Calculated properties

Compound & Symmetry & Case & Method & Result \\
\hline
Sr2SmSbO6 & P21/c & - & r2SCAN meta-GGA & energy of formation -2.89 eV/atom \\
Sr3YRhO6 & R-3c & Rh 3d core level, reference: rhodium, in space group 225 & r2SCAN meta-GGA & binding energy from the valence band top 308.56 eV; binding energy shift 1.36 eV; initial state part of the shift -0.45 eV; screening part of the shift 1.81 eV \\